Zr4ZnGaN2 (P-6m2) was studied in DFT (r2SCAN), where its Fermi-level density of states equals 0.35 per eV per atom.

Within DFT (r2SCAN), ZrMo2Mn9 (Cm) is found to have a Fermi-level density of states of 0.64 per eV per atom.

Within DFT (r2SCAN), A15 Ta3Ge is found to have a Fermi-level density of states of 1.21 per eV per atom.

Sr2Pt4As2P (I-4m2) was studied in DFT (r2SCAN), where its Fermi-level density of states equals 0.63 per eV per atom.